At the r²SCAN level, Be on Ga's site next to a vacancy of O in β-Ga2O3 [C2/m] (on the Ga site with 6 O neighbours at a mean 2.00 Å and the O site with 3 Ga neighbours at a mean 1.87 Å, net spin 1 μB at charge 0 and 0 μB at charge -1, in a metastable form at charge 0) (remark: one charge is never the lowest (negative U); such values missed their lab check) shows a relaxation energy (charge 0, from the geometry of charge -1) of 1.08 eV, a Huang Rhys factor (charge 0, from the geometry of charge -1) of 34, an effective phonon energy (charge 0, along the 0/-1 configuration coordinate) of 26 meV, a relaxation energy (charge -1, from the geometry of charge 0) of 1.28 eV, a Huang Rhys factor (charge -1, from the geometry of charge 0) of 33 and an effective phonon energy (charge -1, along the 0/-1 configuration coordinate) of 33 meV. At the r²SCAN on r²SCAN+rVV10 geometries level, a C atom (in C4H10Ga; bonded to 2 H, C and Ga; one of 2 alike) of the adsorbed product of the step O-H* + GaEt3 → O-GaEt2* + C2H6 on hydroxylated rutile SnO2(110) with 4.7 terminal and 4.7 bridging OH per nm² (coverage 0.78 per nm²) (remark: the product may have lower forms) shows a Bader charge of C (ground state) of -0.32 e, a Bader charge of C (with the core hole, counting its charge) of -1.17 e, an adsorbate's gain of Bader electrons with the core hole (which overstates the charge transfer) of 0.15 and a range of the initial-state C 1s shifts over the like atoms (highest less lowest) of 0.11 eV. At the HSE06 ΔSCF on r²SCAN+rVV10 geometries level, an F atom (bonded to B) of intact adsorbed BF3 on (0001)-oriented β-Si3N4 with surface concentrations of 6.0 × 10¹⁴ OH/cm² and 6.0 × 10¹⁴ NH/cm² (coverage 0.67 per nm²) (remark: not checked against measurements; the surface is metastable, as it has a lower form; a bond of the surface opens) shows a core-level F 1s binding-energy shift (relative to F bonded to B in gaseous BF3) of -4.09 eV. At the rev-vdW-DF2 level, an ordered monolayer of the carboxylic acid C13H26O2 (R-COOH → RCOO* + ½ H2, R = dodecyl) on bare Ir(111) (4.49 molecules per nm², 2 per cell) shows a number of gauche bonds in the tails of 0 per cell, a mean number of bonds to the surface of 2 per molecule and a mean bond length from the molecule's O to the surface's Ir of 2.11 Å. At the HSE06 ΔSCF on r²SCAN geometries level, an In atom (neighbours O at 2.10, 2.11, 2.12, 2.17 and 2.27 Å; nearest metal Ga at 2.85 Å; 2.8 Å from the defect) at interstitial H (charge +1; as a hydroxyl; nearest metals Zn at 2.4 Å, In at 2.6 Å, In at 2.7 Å, In at 2.8 Å and In at 3.4 Å) in In-Ga-Zn oxide (amorphous, 3:1:1 metal atomic ratio) (remark: not checked against measurements; a learned potential made the glass; without the cell's charged background, about 0.2 eV higher per unit of positive charge) shows a core-level In 3d binding-energy shift (relative to its element's mean in the defect-free film) of 0.30 eV. At the ωB97X-D3(BJ) level, gaseous La(OH)(OEt)2 (name: diethoxo(hydroxo)lanthanum) shows a shortest La-O distance (center to ligand) of 2.187 Å, a longest La-O distance (center to ligand) of 2.195 Å, a smallest O-La-O angle of 113 degrees and a largest O-La-O angle of 117 degrees. According to ωB97M-V//ωB97X-D3(BJ) (ωB97X-V for some structures), the homogeneous gas-phase protolytic reaction between RuCl2(CO)3 and CH3OH producing Ru(CH3O)Cl(CO)3 and HCl has a Eckart tunneling factor at the highest transition state (100 °C) of 1, a Eckart tunneling factor at the highest transition state (200 °C) of 1, a Eckart tunneling factor at the highest transition state (300 °C) of 1 and a Eckart tunneling factor at the highest transition state (400 °C) of 1. According to r²SCAN+rVV10, the reaction AlMe2Cl → AlMeCl* + Me* (dissociative adsorption) on clean (-111) face of m-HfO2 (1.31 nm² cell) (remark: other bonds change too; charges from the smooth valence density) has a total Bader charge of the atoms that came from the gas (at the transition state) of 0.27 e and a total Bader charge of the atoms that came from the gas (with the products adsorbed) of 0.30 e. According to one-shot HSE06 on r²SCAN+rVV10 orbitals and geometries, an unsupported (211) nanosheet comprising 5 cationic layers of antipolar Pbca-Hf0.5Zr0.5O2 (indexed on a 10.0 × 5.2 × 5.1 Å cell, Hf and Zr in alternate planes, at -3% biaxial strain, bare) (remark: not checked against measurements; the k-mesh can miss a band edge) has an ionisation energy (face with the higher vacuum level) of 8.06 eV, an ionisation energy (face with the lower vacuum level) of 7.40 eV, an electron affinity (face with the higher vacuum level) of 2.74 eV, an electron affinity (face with the lower vacuum level) of 2.07 eV and a computed band gap (counting any surface states) of 5.32 eV. According to r²SCAN, S migration by the interstitial mechanism in hexagonal La2O3 [P-3m1] (path: the lowest for long-range travel within one plane, charge +2) (remark: a rival form or path lies close; not checked against measurements) has a lowest principal value of the saddle's elastic dipole less the ground state's orientation average (positive if it expands the crystal) of -7.5 eV, a middle principal value of the saddle's elastic dipole less the ground state's orientation average (positive if it expands the crystal) of 4.4 eV and a highest principal value of the saddle's elastic dipole less the ground state's orientation average (positive if it expands the crystal) of 20.8 eV. At the ωB97M-V//ωB97X-D3(BJ) level, the gas-phase dissociative ionization e⁻ + Zr(NMe2)3 → Zr(NMe2)2 + NMe2⁺ (rearranged) + 2 e⁻ (remark: not checked against measurements; a ground state's spin is unsure; spin-contaminated) shows a thermochemical threshold energy at 0 K of 9.60 eV. According to r²SCAN+rVV10, the etch step (*C)SiF3 + HF(g) + H2O(g) → *CH + H2O(g) + SiF4(g) (HF breaking the last Si-C back bond, with H2O as the proton's relay; once the site has reacted with 2 HF) on H-terminated 4H-SiC(0001) (one H per surface Si atom) (0.98 nm² cell) (remark: not checked against measurements; may include the relief of strain in an etched pit; on the hexagonally stacked one of this polytype's two terraces) has a reaction energy (from the separated reactants to the separated products) of -3.09 eV, a reaction energy (from the separated reactants to the adsorbed products, before desorption) of -3.78 eV and a desorption energy of both gaseous products of 0.69 eV. At the r²SCAN on r²SCAN+rVV10 geometries level, a surface Ta atom (bonded to 10 Ta, and to Cl and Si of the adsorbate; 0.1 Å above the adsorbate-free surface's top heavy atom; one of 2 alike) beside reacted SiH2Cl2 (split into SiH (on Ta), H (on Ta) and 2 × Cl (on Ta)) on adsorbate-free Ta(110) (coverage 0.81 per nm²) (remark: other products may be lower) shows a Bader charge of Ta (ground state) of 0.38 e, a Bader charge of Ta (with the core hole, counting its charge) of -0.36 e and a range of the initial-state Ta 4f7/2 shifts over the like atoms (highest less lowest) of 0.05 eV. According to harmonic transition-state theory on rev-vdW-DF2, the reaction Ru(C6H6)(chd)* → Ru(C6H6)* + chd* on Al-terminated RuAl(100) precovered with 4.3 C2H5 per nm² (1.61 nm² cell, chd: 1,3-cyclohexadiene) (remark: this method missed its lab check on clean surfaces' barriers; only an estimate, as no saddle converged; may be too fast, as any rise to the separated fragments isn't counted) has a log10 of the forward rate constant in s⁻¹ (200 °C) of -44.1, a log10 of the forward rate constant in s⁻¹ (300 °C) of -34.5, a log10 of the forward rate constant in s⁻¹ (400 °C) of -27.8 and a log10 of the reaction probability per collision from the gas (300 °C, if the layer doesn't block it) of -47.9. According to r²SCAN, carbon-doped ZrO2, monoclinic P21/c polymorph, 1.56% anion-site substitution, 1.56% of O sites vacant as compensation (stress-free, Zr32CO62 cell) has a mean static permittivity (at fixed strain) of 20.1, a lowest principal static permittivity (at fixed strain) of 17.1, a middle principal static permittivity (at fixed strain) of 21.1 and a highest principal static permittivity (at fixed strain) of 22.1. According to r²SCAN, Cl on O's site next to Sr on Zr's site in monoclinic ZrO2 [P21/c] (charge +3, at a 3-fold site of O, C1 symmetry) has a mean distance from Cl to 2 O neighbours (for the defect's Cl, 72-site cell, one k-point) of 1.681 Å and a net spin moment of 0 μB. At the r²SCAN on HSE06 geometries level, the boron-lithium pair (B_Si–Li_i) in alpha-quartz SiO2 [#154] (charge +1, spin 1/2, about C1 symmetry, nucleus: Si with 4 O at 1.59 to 1.67 Å, 1.67 Å from the atom with the most spin) shows a net spin on the atom (in its Voronoi cell) of -0.013 electrons. According to HSE, the vacancy-hydrogen pair (V_O–H_i) in zircon (ZrSiO4) (charge 0, spin 1/2, about Cs symmetry, nucleus: O with 1 Si at 1.63 Å and 2 Zr at 2.09 to 2.27 Å, 5.83 Å from the atom with the most spin) (remark: this charge is never the stable one) has a net p spin on the atom (in its PAW sphere) of 0.001 electrons. According to r²SCAN, an O atom (bonded to 1 In, 1 Ga and 2 Zn; 3.93 Å from the defect) at interstitial H (charge +1; as a hydroxyl; nearest metals Zn at 2.5 Å, Zn at 2.5 Å, Zn at 2.6 Å, In at 2.7 Å and In at 3.2 Å) in In-Ga-Zn oxide (amorphous, 2:1:3 metal atomic ratio) (remark: not checked against measurements; a learned potential made the glass; includes a lasting rearrangement of the glass; without the cell's charged background, about 0.2 eV higher per unit of positive charge; with the core hole its sign may differ) has an initial-state O 1s binding-energy shift (relative to its element's mean in the defect-free film) of 0.60 eV and an initial-state O 1s binding-energy shift (relative to the same atom without the defect) of 0.03 eV. According to r²SCAN, an O atom (bonded to 2 In and 2 Zn; 3.56 Å from the defect) (the lower in coupling of 2 such) at an O vacancy (charge +2; the missing O was bonded to 1 In and 2 Zn; nearest metals Zn at 2.0 Å, Zn at 2.1 Å, In at 2.2 Å, Zn at 3.4 Å and Zn at 3.6 Å) in non-crystalline In-Zn oxide of metal composition In:Zn = 1:1 (remark: such values missed their lab check; a learned potential made the glass; the sign means little, as η is near 1) has a quadrupole coupling C_Q of ¹⁷O of -1.37 MHz and a field-gradient asymmetry η of 0.94. According to r²SCAN, tetragonal TiAl3 [#139] (D022 structure, in shear on (010) along [100], other stresses relaxed) has a distance between the Al-Al neighbours that the load stretches most (at 17.5% shear strain) of 3.007 Å, a distance between the Al-Al neighbours that the load stretches most (at 21% shear strain) of 3.079 Å, a distance between the Al-Al neighbours that the load stretches most (at 24.5% shear strain) of 3.156 Å and a distance between the Al-Al neighbours that the load stretches most (at 28% shear strain) of 3.237 Å. According to HSE06 on r²SCAN geometries, an H atom (neighbours Zn at 1.67 Å (which has 3 O), In at 1.87 Å (5 O); nearest O at 2.31 and 2.60 Å) at an O vacancy with one H 4.0 Å away (charge -1; as H on metal; the missing O was bonded to 2 In and 2 Zn; the metals nearest to the vacant site are In at 1.3 Å, In at 1.7 Å, In at 2.8 Å, Zn at 3.8 Å and Ga at 3.8 Å) in amorphous In-Ga-Zn oxide (In:Ga:Zn = 3:1:2) (remark: such values missed their lab check, which had only other elements; a learned potential made the glass; metals trap two of the electrons, and in HSE06 such forms are almost never as stable as charge +1) has a quadrupole coupling C_Q of ²H of 0.079 MHz and a field-gradient asymmetry η of 0.16. According to r²SCAN ΔSCF on r²SCAN+rVV10 geometries, a C atom (bonded to 3 F and C; C-F 1.34 Å, C-C 1.53 Å) of intact adsorbed hexafluoroacetylacetone (enol) on adsorbate-free Pt(111) (coverage 0.94 per nm²) (remark: its lab check passed, but had no case like this) has a core-level C 1s binding energy (from the Fermi level, calibrated to one measured line) of 291.38 eV. According to r²SCAN, vacancy-mediated molybdenum diffusion in orthorhombic ZrSi2 [#63] (on Zr's site, paired with a vacancy of Zr, axes c < a < b) (remark: not checked against measurements; an upper bound; activation energies built on it missed their lab check) has a migration barrier (along [100]) of 4.64 eV, a upper bound on the migration barrier (within the (010) plane) of 4.85 eV, a upper bound on the migration barrier (in all three dimensions) of 5.79 eV and a top of the highest hop in which the guest moves (above the lowest guest-vacancy pair) of 4.23 eV.